First-principles data

With HSE06, we obtain for a neutral As vacancy defect (VAs) (site 1 of 4) in Ga$_6$InP$_3$As$_4$ (P1) (calculated in a cell of 28 atoms) a computed max. energy gap near E$_F$ of 0.522 eV and a computed energy gap between occupied and unoccupied states of 0.000 eV.

Calculations on a neutral Sc vacancy defect (VSc) (site 2 of 3) in AlSc$_5$N$_6$ (Cmmm) (calculated in a cell of 24 atoms) with MS1 (remark: doubtful: the moment doesn't fit the electron count, so bands are partly filled on this k-mesh) yield a net spin magnetic moment per cell of 2.067 μB and a highest spin magnetic moment among all atomic sites of 0.368 μB.

With PBEsol+DMFT, we obtain for a (001)-oriented Cu$_5$CoTi$_6$ surface (C2/m) (6.3 Å thick) a largest paramagnetic-state d-shell local moment at long times of 0.568 μB, a largest equal-time local magnetic moment of any d shell of 1.772 μB and an effective mass enhancement of 1.417.

Calculations on the (100) surface of FeNi6 (I4/mmm) (4.9 Å film) with r2SCAN yield a computed E$_{gap}$ of 0.0 eV.

With MS1, we obtain for a (110)-oriented ZnSiSb$_2$ surface (I$\bar{4}$2d) (12.8 Å thick) (remark: doubtful: it includes the strain energy of another functional's geometry) a surface energy of 0.6 J/m^2.

Calculations on a (110) film of InMnI3 (about 8 Å thick (on the ordered crystal's own axes), with Br for the outermost I) with HSE06 (remark: doubtful: the result may have an error that comes from the set-up or the analysis) yield a highest spin magnetic moment among all atomic sites of 4.448 μB.

Calculations on a neutral Zn vacancy in Ti3ZnC2 (P63/mmc) (48-atom cell) with r2SCAN yield a mean outward displacement of first-shell atoms from the defect site of -0.004 Å and a maximum displacement of a host atom from its unrelaxed position of 0.056 Å.

Calculations on CoTi$_2$ (I4/mcm) with r2SCAN+rVV10 yield an average DOS within approximately ±0.2 eV of the Fermi level of 1.126 states/eV per atom.

Calculations on a (11$\bar{2}$0)-oriented TiKS$_2$ surface (R3m) (7.1 Å thick) with TM (remark: doubtful: it includes the strain energy of another functional's geometry) yield a surface energy of 0.4 J/m^2.

With HSE06, we obtain for a (11$\bar{2}$0)-oriented Ni$_3$PtSc$_4$ surface (R$\bar{3}$m) (11.2 Å thick) an average DOS within approximately ±0.2 eV of the Fermi level of 0.499 states/eV per atom.

Calculations on a Ti atom occupying a vanadium lattice site (Ti$_{\mathrm{V}}$) in W$_5$V$_4$ (I4/mmm) (8.33% Ti substitution) with LDA (remark: doubtful) yield an average DOS within approximately ±0.4 eV of the Fermi level of 0.858 states/eV per atom.

With MACE-MPA-0 (machine-learned potential), we obtain for Ag substituting for Pd in Sc4RhPd2Ga (R-3m) (1 in 8) an energy of substitution of 1.3 eV.

Calculations on TlGeF$_2$Br (P2$_1$/m) with GW (G₀W₀@r2SCAN) yield a computed E$_{gap}$ of 4.4 eV.

With HSE06, we obtain for a Cd atom occupying a Ga lattice site (CdGa) in Ga$_4$GeSb$_2$Te (I$\bar{4}$2m) (sublattice concentration 1/16) a computed max. energy gap near E$_F$ of 0.597 eV and a computed energy gap between occupied and unoccupied states of 0.000 eV.

With HSEsol, we obtain for a Ga atom occupying a Ge lattice site (GaGe) (site 2 of 3) in AlCu$_3$Ca$_2$Ge$_4$ (P$\bar{4}$m2) (25% Ga substitution) an average DOS within approximately ±0.4 eV of the Fermi level of 0.234 states/eV per atom.

Calculations on a (010)-oriented Zr$_2$MnIn$_2$S$_6$ surface (C2/m) (10.9 Å thick) with r2SCAN+rVV10 (remark: not the ground state) yield a net magnetization of 0.5 μ_B/atom.

With AM05, we obtain for a neutral Sb vacancy defect (VSb) in SnAuSb (P3m1) (calculated in a cell of 27 atoms) an average DOS within approximately ±0.4 eV of the Fermi level of 0.486 states/eV per atom.

Calculations on a neutral As-on-In antisite (next to 2 As and 2 Sb) in In2Al5AsSb6 (Imm2) (28-atom cell) with LDA yield a computed max. energy gap near E$_F$ of 0.207 eV and a computed energy gap between occupied and unoccupied states of 0.207 eV.

Calculations on an Y atom occupying a Mg lattice site (YMg) in chalcopyrite MgSiP$_2$ (sublattice concentration 1/10) with r2SCAN yield a unit cell dimension a of 5.779 Å, a c of 10.04 Å, a mean dopant-site bond length (CN = 4) of 2.702 Å and a per-atom volume change ΔV/V$_0$ of 0.850 %.

Calculations on Nb substituting for Si (site 2 of 2) in Y2Si2O7 (P21/m) (1 in 8) with PBEsol yield an energy of substitution of 2.9 eV.

With SCAN, we obtain for a neutral Rh vacancy defect (VRh) in SnPdRh$_2$ (I4/mmm) (calculated in a cell of 32 atoms) an average DOS within approximately ±0.4 eV of the Fermi level of 1.004 states/eV per atom.

Calculations on a Hf atom occupying a Zr lattice site (HfZr) (4-fold site) in Zr$_3$Ge$_2$ (P4/mbm) (sublattice concentration 1/18) with OFR2 yield an average DOS within approximately ±0.4 eV of the Fermi level of 0.715 states/eV per atom.

With SG4, we obtain for a Ta atom occupying a Sr lattice site (TaSr) in Cu$_2$LaSrAs$_2$ (P$\bar{3}$m1) (sublattice concentration 1/4) an average DOS within approximately ±0.4 eV of the Fermi level of 0.514 states/eV per atom.

With PBEsol, we obtain for the (010) surface of Bi2O3 (Pbcn) (7.8 Å film) an ionisation energy of 4.9 eV.